According to LAK + Landauer transport, Mg solute at the Σ5(001) twist GB in bcc Mo (substituting for Mo, 2.01 solute atoms per nm²) (remark: the same calculation in r2SCAN missed its lab check on pure metals' clean boundaries; may not be converged) has a specific resistance added to the clean boundary's of 0.010 fΩ m², a specific resistance of 1.20 fΩ m², a mean electron reflection probability of 58.8 % and a Landauer conductance per area of 0.4920 ×10¹⁵ S/m².
According to a collision-limit estimate on ωB97M-V//PBE0-D3(BJ), the gas-phase reaction Sb(iPr)Cl2 → SbCl2 + iPr (remark: not checked against measurements) has a log10 of an upper bound on the high-pressure rate constant in s⁻¹ (200 °C) of -4.9, a log10 of an upper bound on the high-pressure rate constant in s⁻¹ (300 °C) of -0.7 and a log10 of an upper bound on the high-pressure rate constant in s⁻¹ (400 °C) of 2.3.